HgSn2Pb2S5 (Cm), ordered Cm structure with 38% unlike-atom pairs / hybrid DFT (HSE06) (remark: doubtful: it includes the strain energy of another functional's geometry) / energy relative to the Cm ordering with 14% unlike pairs 0.407 meV per atom